RPBE on r2SCAN geometries predicts that Co dissolved in moly disilicide (MoSi2) (space group I4/mmm) (chemical-potential range limited by precipitation of the pure elements or by vacancies forming spontaneously, without other compounds as competing phases) (remark: the same calculation in r2SCAN missed its lab check; may not be converged with the cell's size; this route is in doubt) has an equilibrium activation energy of diffusion by Mo vacancies, from its most stable site (Mo-rich) of 9.63 eV, an equilibrium activation energy of diffusion by Si vacancies, from its most stable site (Mo-rich) of 2.00 eV, an equilibrium activation energy of diffusion by Mo vacancies, from its most stable site (Si-rich) of 7.74 eV and an equilibrium activation energy of diffusion by Si vacancies, from its most stable site (Si-rich) of 4.25 eV.
PBEsol on r2SCAN geometries predicts that dissolved Sc in MoN (space group Pnma) (rich limits set by the pure elements or spontaneous vacancies, ignoring other compounds) (remark: the same calculation in r2SCAN missed its lab check; the perfect host can distort, which makes this less sure; this route is in doubt) has an equilibrium activation energy of diffusion by Mo vacancies, from its most stable site (Mo-rich) of 3.92 eV and an equilibrium activation energy of diffusion by Mo vacancies, from its most stable site (N-rich) of 2.85 eV.
RPBE on r2SCAN geometries gives Ga dissolved in AlMo3 (space group Pm-3n) (chemical-potential range limited by precipitation of the pure elements or by vacancies forming spontaneously, without other compounds as competing phases) (remark: the same calculation in r2SCAN missed its lab check; this route is in doubt) an equilibrium activation energy of diffusion by Mo vacancies, from its most stable site (Mo-rich) of 7.04 eV and an equilibrium activation energy of diffusion by Mo vacancies, from its most stable site (Al-rich) of 5.50 eV.